DFT results

Within r2SCAN meta-GGA, IrTiGe (Ima2) is found to have a d ln μ/d ln V of the magnetic moment μ of 2.75 and an inverse volume compressibility of 205 GPa.